First-principles data

Crystal, Case, Method, Remark, Result
vacant O site near the interface of the HfO2/SiO2 stack on the (110) face of Si, "0.5 Å into the amorphous SiO2 from interface 1, the upper (110) face of Si against SiO2, total charge 0, reaction: Si-Si + HF → Si-F + H-Si", HISS, one path at one site in one model; not checked against measurements, forward activation energy 0.33 eV; reverse barrier 2.79 eV; reaction energy (negative = exothermic) -2.46 eV
Si_2O≡Si dangling bond near the Si(001)/SiO2 interface, "1.2 Å into the Si from interface 1, total charge +1, reaction: Si-H + H on an anion → bare Si + H2", hybrid DFT (HSE06), one path at one site in one model; the reactants have a lower arrangement; this method missed its lab check, forward activation energy 0.90 eV; reaction energy (negative = exothermic) 0.33 eV
"threefold-coordinated Ga atom with one dangling bond and three As neighbours, near the interface between Al2O3 and In0.5Ga0.5As(110)", "1.2 Å into the In0.5Ga0.5As from interface 1, the upper (110) face of In0.5Ga0.5As against Al2O3, total charge 0, reaction: Ga-H + H2O → Ga-OH + H2", hybrid DFT (HSE06), one path at one site in one model; not checked against measurements, forward activation energy 0.88 eV